Computed values

Within r2SCAN+rVV10, In₅Te₃ (Cmcm) is found to have a volume of 30 Å³/atom. SrLa4Zn5 (P4/mmm) was studied in r2SCAN+rVV10 (remark: the magnetic order is undecided), where its net magnetic moment equals 0.0 μB/atom. Within r2SCAN+rVV10, Ir₂Sn₂Sr (P4/nmm) is found to have a shear modulus of 36 GPa and a Young's modulus of 99 GPa. BaSrLuBiO6 (F-43m) was studied in r2SCAN, where its formation energy equals -2.6 eV/atom. As₄Ga₄HgSe (R3m) was studied in AMSET without the carriers' screening of phonons (r2SCAN's bands fitted to HSE06's, with spin-orbit coupling), where its share of polar phonons in the pure crystal's scattering of electrons at 600 K equals 95 %, its ratio of the best axis's peak power factor with electrons at 600 K by AMSET to the worst axis's at that doping equals 1.2, its peak power factor with electrons at 600 K by AMSET along the best axis equals 8.1 μW/(cm K²), its conductivity with 10¹⁹ electrons per cm³ at 600 K by AMSET equals 775 S/cm and its mobility with 10¹⁹ electrons per cm³ at 600 K by AMSET equals 484 cm²/(V s). Within r2SCAN+rVV10, In₂Se₃TeZn (P2/m) is found to have a bulk modulus of 34 GPa. Cu₂SeSnTe₃Zn (Cm) was studied in r2SCAN, where its net magnetic moment equals 0.0 μB/atom. Within HSE06, Au₂O₄Sr (I4₁/a) (temperature: 300) is found to have a lattice thermal conductivity along c at 300 K by the Boltzmann equation in HSE06 of 15.79 W/(m K). the (112) B₂CPt₂Y surface (I4/mmm) was studied in r2SCAN, where its work function equals 4.3 eV. GaS₆Sc₃ (R3) was studied in r2SCAN, where its net magnetic moment equals 0.0 μB/atom. GeO₈Zr₃ (I-42m) was studied in Boltzmann equation in r2SCAN, where its share of the lattice thermal conductivity that is tunnelling between modes at 300 K by the Boltzmann equation in r2SCAN equals 11.00 %, its ratio of the best direction's lattice thermal conductivity to the worst's at 300 K by the Boltzmann equation in r2SCAN equals 1.27, its lattice thermal conductivity in its worst direction at 300 K by the Boltzmann equation in r2SCAN equals 3.88 W/(m K), its mean width of the phonons, as a share of their frequency, at 300 K by the Boltzmann equation in r2SCAN equals 2.30 %, its mean lattice thermal conductivity at 300 K by the Boltzmann equation in r2SCAN equals 4.57 W/(m K) and its mean lattice thermal conductivity in r2SCAN at 300 K in grains of 20 nm equals 2.87 W/(m K). AlC₂Ti₄ (Cmcm) was studied in PBEsol, where its density equals 4.45 g/cm³, its energy above competing phases equals 83 meV/atom and its states at Fermi level equals 0.53 per eV per atom.